First-principles data

We ran r2SCAN on an O atom (bonded to 1 Ga and 3 Zn; 3.62 Å from the defect) at an O vacancy with one H 2.3 Å away (charge -1; as H on metal; the missing O was bonded to 2 Ga and 1 Zn; the metals nearest to the vacant site are Ga at 1.6 Å, Ga at 1.8 Å, Zn at 2.5 Å, Zn at 2.9 Å and Zn at 3.3 Å) in a-Ga-Zn-O (cation ratio Ga:Zn = 1:5) (remark: not checked against measurements; a learned potential made the glass; metals trap two of the electrons, and in HSE06 such forms are almost never as stable as charge +1; without the cell's charged background, about 0.2 eV higher per unit of positive charge; with the core hole its sign may differ) and found that its O 1s binding energy shift in the initial-state approximation, relative to the O mean in the pristine film is 0.31 eV and its ΔEB(O 1s, initial state) with respect to the same site in the defect-free cell is 0.09 eV.
When SiHCl2 on the Si-terminated RhSi(011) surface (MnP type, axes b < a < c) with a precoverage of 20.2 Rh per nm² (in-plane cell area 1.58 nm²) is calculated with r2SCAN+rVV10//rev-vdW-DF2 (remark: the same calculation in rev-vdW-DF2 missed its lab check on clean surfaces), the E_f [HCl(g)/SiH4(g)/H2(g) reference] is -4.83 eV.